Crystal, Space group, Functional, Remark, Mean electron effective mass [m_e]
Zn2SO, #6, PBEsol+D3, -, 0.17
MgTa2S6, #12, PBEsol, -, 1.23
SrGeN2O8, #12, HSE06, -, 0.72
Y4S2TeSeH4, #12, PBEsol, -, 0.26
B4CO4, I-4, LDA, -, 0.54
CaCdZnTe2Se, #5, LDA, -, 0.13
Na2AcLaSe4, #10, r2SCAN, doubtful, 0.59
LiCa2AlO4, #121, r2SCAN+D3(BJ)-ATM, -, 0.46
Sn2Ge2STe3, #160, PBEsol, doubtful: the gap is so narrow that the bands may be inverted, 0.15
SbFeO3, #6, LAK, not the ground state; doubtful, 1.97
Sn3P4, #215, LDA, -, 0.28
Rb4AuBr2Cl, #10, r2SCAN, doubtful, 0.91
GaAlB2N4, #160, mBJ, -, 0.45
Hg3S2Se, C2/c, r2SCAN+rVV10, -, 0.29
KRbSnCl6, #156, r2SCAN+rVV10, -, 0.61
BeAl2Te4, #82, HSE06, doubtful, 1.07
Sr2Sn3O8, #12, PBEsol, -, 0.35
Al7PAs4Sb2, R3m, PBEsol, -, 0.34
ScAuO2, R-3m, rev-vdW-DF2, -, 0.63
InGaTeS5, #1, MVS, -, 1.10
Ba2ZrTiN4, #99, MN15-L, -, 0.33
Cu2Au2SnPbO4, #5, HSE06, -, 0.40
BePbS2, #26, PBEsol, -, 0.53
SrZrO2Te, P4mm, WC, -, 0.39